Computed values

At the r2SCAN level, NiTi2O6 (P4_2/mnm) shows a V/N of 10 Å³/atom.